Calculated properties

Task: estimate the DFT-r2SCAN result for a free-standing 1.14 nm thick (100) film of Rh (space group Fm-3m) (6 atomic layers, with 6.9 H atoms/nm² adsorbed in an ordered layer on the top face) (remark: not checked against measurements).
Answer: adsorption energy per H atom (against ½ H2, negative if bound, without zero-point energy) -0.60 eV

Q: What does RPBE on rescaled r2SCAN geometries give for a free-standing 0.71 nm thick (111) film of Al3Sc (space group Pm-3m) (3 atomic layers, with 3.5 H atoms/nm² adsorbed in an ordered layer on the top face) (remark: not checked against measurements)?
A: The adsorption energy per H atom (against ½ H2, negative if bound, without zero-point energy) is -0.27 eV.